A surface Ti atom (bonded to 3 O, and to O and C of the adsorbate; 0.7 Å above the adsorbate-free surface's top heavy atom) beside intact adsorbed hexafluoroacetylacetone (enol) on (111)-oriented TiN with O on every N site of the next growth layer and H attached to one of every three such O atoms (adsorbed at a surface density of 1.08 × 10¹⁴ per cm²) was studied in r2SCAN on r2SCAN+rVV10 geometries (remark: an idealized termination; a bond of the surface opens), where its ground-state partial charge on Ti from Bader analysis equals 2.06 e and its Bader charge of Ti with the core hole (hole charge included) equals 1.72 e.
Within r2SCAN on r2SCAN+rVV10 geometries, a surface Ti atom (bonded to H and 8 Si, and to Si of the adsorbate; level with the adsorbate-free surface's top heavy atom) beside reacted SiH2Cl2 (split into SiH2 (on Si and Ti) and 2 × Cl (on Ti)) on pristine (001) facet of C54-type TiSi2 (adsorbed at a surface density of 0.64 × 10¹⁴ per cm²) (remark: the thin slab distorts; the surface is metastable, as it has a lower form; other products may be lower) is found to have a ground-state partial charge on Ti from Bader analysis of 1.28 e and a Bader charge of Ti with the core hole (hole charge included) of 0.88 e.